With r2SCAN ΔSCF on r2SCAN+rVV10 geometries, we obtain for a Ti atom (in Cl3Ti; bonded to 3 Cl, and to 2 O of the surface) of the adsorbed product of the step O-H* + TiCl4 → O-TiCl3* + HCl on hydroxylated wurtzite ZnO(10-10) with 3.0 terminal OH, 3.0 bridging OH and 3.0 H2O per nm² (coverage = 0.75/nm2) (remark: its lab check passed, but had no case like this; its calibration, in a metal, may not carry over; the product may have lower forms; less sure, as electrons probably drifted into a level that the hole pulls down; less sure for a transition metal in a compound) a core-level Ti 2p3/2 binding energy (from the vacuum level of the adsorbate-free surface, calibrated to one measured line) of 461.80 eV.

Calculations on a surface Ti atom (bonded to 5 O, and to O of the adsorbate; 2.5 Å below the adsorbate-free surface's top heavy atom) beside intact adsorbed HCOOH on chlorinated rutile TiO2(110), with 2.6 terminal Cl and 2.6 bridging Cl per nm² (coverage = 0.87/nm2) with PBEsol ΔSCF on r2SCAN+rVV10 geometries (remark: its lab check passed, but had no case like this; its calibration, in a metal, may not carry over; less sure, as electrons probably drifted into a level that the hole pulls down; less sure for a transition metal in a compound) yield a core-level Ti 2p3/2 binding energy (from the vacuum level of the adsorbate-free surface, calibrated to one measured line) of 463.96 eV.

Calculations on a Ti atom (bonded to 4 Br, and to 3 O of the surface) of intact adsorbed TiBr4 on pristine (0001) facet of α-phase Al2O3 (coverage = 0.73/nm2) with r2SCAN ΔSCF on r2SCAN+rVV10 geometries (remark: its lab check passed, but had no case like this; partly dissociated, with a bond stretched by over 18%; its calibration, in a metal, may not carry over; less sure, as electrons probably drifted into a level that the hole pulls down; less sure for a transition metal in a compound) yield a core-level Ti 2p3/2 binding energy (from the vacuum level of the adsorbate-free surface, calibrated to one measured line) of 463.10 eV.

With LAK ΔSCF on r2SCAN geometries, we obtain for an added Ti atom (bonded to 6 O at 1.92 to 2.05 Å; 2.9 Å into the monoclinic HfO2(010) from the electrode's outer plane) at Ti on Hf's site (2.9 Å into the monoclinic HfO2(010) from the electrode's outer plane) in a stack of m-HfO2(010) with TiN(001) top and bottom electrodes and 7.5 additional O atoms per nm² (remark: atoms' shifts narrowly missed their lab check; one small model of the interface; a final state screened by an electron from the metal, up to 1 eV under the poorly screened one) a core-level Ti 2p3/2 binding energy (from the Fermi level, calibrated to one measured line) of 456.91 eV and a core-level Ti 2p binding-energy shift (relative to the mean line inside the electrode without the defect) of 1.89 eV.

Calculations on a surface Ti atom (bonded to 5 N, and to N of the adsorbate; level with the adsorbate-free surface's top heavy atom) beside intact adsorbed Sn(NMe2)4 on bare TiN(100) (coverage 0.86 per nm²) with PBEsol ΔSCF on r2SCAN+rVV10 geometries (remark: its lab check passed, but had no case like this; its calibration, in a metal, may not carry over; at best metastable, as a reacted form is lower) yield a core-level Ti 2p3/2 binding energy (from the Fermi level, calibrated to one measured line) of 454.93 eV.

Calculations on a surface Ti atom (bonded to H and 9 Ti, and to O of the adsorbate; 0.1 Å above the adsorbate-free surface's top heavy atom; one of 2 alike) beside reacted iPrOH (split into C3H7O (on Ti) and H (on Ti)) on bare Ti(0001) slab (coverage = 0.84/nm2) with RPBE ΔSCF on r2SCAN+rVV10 geometries (remark: its lab check passed, but had no case like this; other products may be lower) yield a core-level Ti 2p3/2 binding energy (from the Fermi level, calibrated to one measured line) of 453.92 eV and a core-level Ti 2p3/2 binding-energy shift (relative to the substrate's own line) of 0.19 eV.

With HSE06 ΔSCF on r2SCAN+rVV10 geometries, we obtain for a Ti atom (in C6H14O2Ti; bonded to 2 O, and to 2 O of the surface) of the adsorbed product of the step O-H* + O-Ti(OiPr)3* → (O)2Ti(OiPr)2* + iPrOH (earlier: Ti(OiPr)4 binds at O-H and loses OiPr as iPrOH) on am-InGaZnO4 with a surface OH concentration of 6.9 per nm² (coverage = 0.86/nm2) (remark: its lab check passed, but had no case like this; one small patch, and a learned potential made the glass; the surface is metastable, as it has a lower form; its calibration, in a metal, may not carry over; the product may have lower forms; less sure for a transition metal in a compound) a core-level Ti 2p3/2 binding energy (from the vacuum level of the adsorbate-free surface, calibrated to one measured line) of 461.96 eV.

With LAK ΔSCF on r2SCAN geometries, we obtain for a Ti atom (bonded to 2 O at 2.01 to 2.12 Å, 3 N at 2.07 to 2.16 Å and 1 Al at 2.88 Å; bonded to the added Al; in the electrode's outer plane that the polarization points towards) at Al on Zr's site (2.8 Å into the orthorhombic Hf0.5Zr0.5O2 from the electrode's outer plane that the polarization points towards) in a stack of TiN(111)/o-Hf0.5Zr0.5O2/TiN(111) capacitor (remark: atoms' shifts narrowly missed their lab check; one small model of the interface; the stack's own moments are left out) a core-level Ti 2p3/2 binding energy (from the Fermi level, calibrated to one measured line) of 454.87 eV and a core-level Ti 2p binding-energy shift (relative to the mean line inside the electrode without the defect) of -0.12 eV.

With r2SCAN ΔSCF, we obtain for a Ti atom (bonded to 3 O at 1.90 to 2.24 Å and 4 N at 2.01 to 2.64 Å; bonded to the added O; 0.5 Å outside the electrode's outer plane) at O on N's site (in the electrode's outer plane) in a stack of TiN(001)/amorphous ZrO2/TiN(001) with an excess of 5.2 O atoms nm⁻² (remark: atoms' shifts narrowly missed their lab check; one small model of the interface) a core-level Ti 2p3/2 binding energy (from the Fermi level, calibrated to one measured line) of 456.34 eV and a core-level Ti 2p binding-energy shift (relative to the mean line inside the electrode without the defect) of 1.26 eV.

Calculations on a surface Ti atom (bonded to 7 Si, and to O and C of the adsorbate; level with the adsorbate-free surface's top heavy atom; one of 2 alike) beside intact adsorbed dicobalt hexacarbonyl tert-butylacetylene on bare C54-TiSi2(001) (coverage 0.64 per nm²) with RPBE ΔSCF on r2SCAN+rVV10 geometries (remark: its lab check passed, but had no case like this; the thin slab distorts; the surface is metastable, as it has a lower form; partly dissociated, with a bond stretched by over 18%; its calibration, in a metal, may not carry over) yield a core-level Ti 2p3/2 binding energy (from the Fermi level, calibrated to one measured line) of 454.01 eV.

With HSE06 ΔSCF on r2SCAN+rVV10 geometries, we obtain for a Ti atom (in C6H18N3Ti; bonded to 3 N, and to 3 O of the surface) of the adsorbed product of the step O-H* + Ti(NMe2)4 → O-Ti(NMe2)3* + HNMe2 on hydroxylated (010) surface of β-Ga2O3 with OH densities of 5.8 nm⁻² (terminal) and 5.8 nm⁻² (bridging) (coverage = 0.73/nm2) (remark: its lab check passed, but had no case like this; its calibration, in a metal, may not carry over; the product may have lower forms; less sure for a transition metal in a compound) a core-level Ti 2p3/2 binding energy (from the vacuum level of the adsorbate-free surface, calibrated to one measured line) of 461.69 eV.